Calculated properties

crystal  symmetry  method  remark  highest zone-center phonon [cm⁻¹]
NaTeO3  Ima2  r²SCAN  without LO-TO splitting  802
rhombohedral cobalt aluminum oxide CoAlO3  R-3  r²SCAN  without LO-TO splitting  745
cubic cesium aluminum oxide CsAlO2  Fd-3m  r²SCAN  without LO-TO splitting  902
monoclinic Cs2B2S3O13  P2_1/c  r²SCAN+rVV10  without LO-TO splitting  1379
rhombohedral MoTeO6  R-3  r²SCAN+rVV10  without LO-TO splitting  931
NbSbO4  C2/c  r²SCAN  without LO-TO splitting  904
tetragonal magnesium gallium telluride MgGa2Te4  I-4  r²SCAN+rVV10  without LO-TO splitting  260
tetragonal AcBiO2Se  I4mm  r²SCAN  without LO-TO splitting  416
rhombohedral potassium palladium oxide K2Pd3O4  R-3m  r²SCAN  without LO-TO splitting  574
monoclinic NaAsSe2  Cc  r²SCAN  without LO-TO splitting  285
monoclinic calcium aluminum oxide CaAl2O4  P2_1/c  HSE  without LO-TO splitting  896
orthorhombic NaBBr4  Cmcm  r²SCAN+rVV10  without LO-TO splitting  596
LiDyTi2O6  Pmn21  r²SCAN  without LO-TO splitting  807
cubic K3OBr  Pm-3m  r²SCAN+rVV10  without LO-TO splitting  270
NaCaF3  R3c  r²SCAN+rVV10  without LO-TO splitting  417
cubic cadmium hafnium fluoride CdHfF6  Fm-3m  r²SCAN  without LO-TO splitting  667
Ba2YAsO6  Fm-3m  GGA-PBEsol  without LO-TO splitting  731
orthorhombic potassium copper zirconium sulfide KCuZrS3  Cmcm  r²SCAN+rVV10  without LO-TO splitting  344
Ca6Ti5GeO18  P21/c  r²SCAN  without LO-TO splitting  820
orthorhombic potassium scandium chloride KScCl4  Cmcm  r²SCAN+rVV10  without LO-TO splitting  349
NaHf2N3  Immm  GGA-PBEsol  without LO-TO splitting  630
trigonal KNa3(SO4)2  P-3  r²SCAN  without LO-TO splitting  1209